revPBE gives the (110) surface plane of chalcopyrite copper aluminum ditelluride (8.6 Å thin film) (remark: doubtful: it includes the strain energy of another functional's geometry) a specific surface energy of 0.29 J/m^2.
r²SCAN+D3(BJ) predicts that the (111) surface plane of vacancy-ordered double perovskite cesium hexachloroplumbate(IV) (12.5 Å thin film) (remark: doubtful: it includes the strain energy of another functional's geometry) has a specific surface energy of 0.13 J/m^2.
PET-OMat-S (machine-learned potential) gives the (010) surface plane of TiTa3NbC5 (Imm2) (4.4 Å thin film) a specific surface energy of 1.51 J/m^2.
PBEsol gives the (11-20) surface plane of ZrVWC2 (R3m) (9.3 Å thin film) a specific surface energy of 3.13 J/m^2.
PBEsol gives the (001) surface plane of SnPb2S3 (Immm) (12.4 Å thin film) a specific surface energy of 0.35 J/m^2.
r2SCAN predicts that the (10-10) surface of hcp Y (P63/mmc) (12.5 Å film) (remark: doubtful: it includes the strain energy of another functional's geometry) has a specific surface energy of 1.04 J/m^2.
PBE+D3(BJ) gives the (11-20) surface plane of InAlPAs (R3m) (12.4 Å thin film) (remark: doubtful: it includes the strain energy of another functional's geometry) a specific surface energy of 0.73 J/m^2.
LAK gives the (100) surface of cotunnite (PbCl2) (Pnma) (15.1 Å film) (remark: doubtful: it includes the strain energy of another functional's geometry) a specific surface energy of 0.54 J/m^2.
MACE-MPA-0 (machine-learned potential) gives the (11-20) surface plane of PdInSn (P3m1) (5.1 Å thin film) a specific surface energy of 0.56 J/m^2.
PBEsol gives the (10-11) surface plane of As3P (R-3m) (10.8 Å thin film) a specific surface energy of 0.34 J/m^2.
PET-OMat-S+D3(BJ) (machine-learned potential) gives the (001) surface plane of zirconium titanate (P2/c) (5.2 Å thin film) a specific surface energy of 1.21 J/m^2.
MEAM (force field) gives the (0001) surface of Fe2Mn (P-3m1) (6.0 Å film) (remark: not the ground state) a specific surface energy of 2.05 J/m^2.
r2SCAN predicts that the (11-20) surface plane of PtSeTe (P3m1) (7.8 Å thin film) (remark: doubtful: it includes the strain energy of another functional's geometry) has a specific surface energy of 0.90 J/m^2.
PBE gives the (10-10) surface of TaMoN2 (P-3m1) (10.0 Å film) a specific surface energy of 1.94 J/m^2.
PBE predicts that the (110) surface plane of RhCoAl2 (P4/mmm) (8.3 Å thin film) has a specific surface energy of 1.97 J/m^2.
MACE-MPA-0+D3(BJ) (machine-learned potential) predicts that the (100) surface of HfZrSe4 (I-4m2) (5.3 Å film) has a specific surface energy of 0.37 J/m^2.
PET-OMat-S (machine-learned potential) predicts that the (100) surface plane of laurionite-type HPbOBr (10.9 Å thin film) has a specific surface energy of 0.24 J/m^2.
PBEsol predicts that the (101) surface of HfZrN2 (I41/amd) (8.1 Å film) has a specific surface energy of 2.40 J/m^2.
PBEsol gives the (11-20) surface plane of α-lithium gallate (4.4 Å thin film) a specific surface energy of 1.72 J/m^2.
PET-MAD-S 1.6 (machine-learned potential) predicts that the (010) surface of α-PbF2 (Pnma) (7.7 Å film) has a specific surface energy of 0.34 J/m^2.
PET-MAD-S 1.6 (machine-learned potential) gives the (100) surface of D022 NbPd3 (I4/mmm) (3.9 Å film) a specific surface energy of 2.05 J/m^2.
PBE+D3 predicts that the (11-20) surface of InGaAlP3 (P3m1) (7.9 Å film) (remark: doubtful: it includes the strain energy of another functional's geometry) has a specific surface energy of 0.86 J/m^2.
PET-OMat-S (machine-learned potential) predicts that the (10-10) surface plane of TiMoN2 (P-3m1) (4.9 Å thin film) has a specific surface energy of 1.51 J/m^2.
MACE-MPA-0 (machine-learned potential) gives the (11-20) surface plane of Pb5S3SeTe (R3m) (4.3 Å thin film) a specific surface energy of 0.15 J/m^2.
LDA predicts that the (100) surface plane of SrPd2P2 (I4/mmm) (8.4 Å thin film) (remark: doubtful: it includes the strain energy of another functional's geometry) has a specific surface energy of 1.10 J/m^2.
PBEsol+D3(BJ) predicts that the (100) surface plane of Ga3AsSb2 (I-4m2) (8.5 Å thin film) (remark: doubtful: it includes the strain energy of another functional's geometry) has a specific surface energy of 0.85 J/m^2.
LDA gives the (100) surface plane of MgFeF4 (Cmmm) (13.3 Å thin film) (remark: doubtful: it includes the strain energy of another functional's geometry) a specific surface energy of 0.70 J/m^2.
PET-OMAD-S (machine-learned potential) predicts that the (11-20) surface plane of Mg2SSe (R3m) (6.1 Å thin film) has a specific surface energy of 0.56 J/m^2.
WC predicts that the (11-20) surface plane of LaHg2 (P6/mmm) (12.5 Å thin film) (remark: doubtful: it includes the strain energy of another functional's geometry) has a specific surface energy of 0.99 J/m^2.
PBE gives the (11-20) surface plane of Ag2ClBr (R-3m) (8.1 Å thin film) a specific surface energy of 0.23 J/m^2.
r2SCAN gives the (10-10) surface plane of ditantalum nitride (P-31m) (18.2 Å thin film) (remark: doubtful: it includes the strain energy of another functional's geometry) a specific surface energy of 3.03 J/m^2.
PET-MAD-S 1.6 (machine-learned potential) predicts that the (11-20) surface plane of NbVN2 (P-6m2) (4.3 Å thin film) has a specific surface energy of 3.19 J/m^2.